DFT results

| Formula | System | Method | Interatomic I-C distance in the activated complex (bond cleaved by the reaction) [Å] | Lower limit of the imaginary vibrational frequency at the transition state [cm-1] |
|---|---|---|---|---|
| bare (11-20) face of 4H-SiC | etch step CF3I(g) → CF2 (near the surface, with no covalent bond to it) + F (on 1 Si) + I (on 1 C and 1 Si) (CF3I breaking its C-I bond), A = 1.07 nm² per surface cell | r²SCAN+rVV10 | 2.39 | 212 |